Calculated properties

Mn2OCl2 (#70) by r2SCAN+U+rVV10 => calculated electronic band gap 2.88 eV
Ba3ZnON2 (#123) by DFT-HSE06 => calculated electronic band gap 1.29 eV